Simulation summary

formula & system & functional & remark & nearest-neighbor distance from adsorbate Ir to surface Ir [Å] & shortest C–Ir bond length between adsorbate and surface [Å] & longest Ir-C bond length in the adsorbate [Å] & longest C-O bond length in the adsorbate [Å] & longest Ir-O bond length in the adsorbate [Å] & longest intra-adsorbate C-C bond length [Å] \\
\hline
Ir(hfac)(CO)2 adsorbed on Ir(211) precovered with 7.7 NH per nm² & 1.82 nm² cell, hfac: hexafluoroacetylacetonate & rev-vdW-DF2 & an adsorbed state may be short-lived; it may split as it lands & 2.74 & 1.94 & 2.08 & 1.28 & 2.10 & 1.53 \\